Task: estimate the r2SCAN result for Y2ScMg (space group Imm2).
Answer: color coordinate L* 80, CIELAB red-green coordinate a* 0.00, b* value 3 and metric chroma C*ab 3

Q: What does r2SCAN give for Rh4RuLa2B4 (space group Fmmm, no. 69)?
A: The color coordinate L* is 78, the CIELAB red-green coordinate a* is 0.00, the b* value is 7 and the metric chroma C*ab is 7.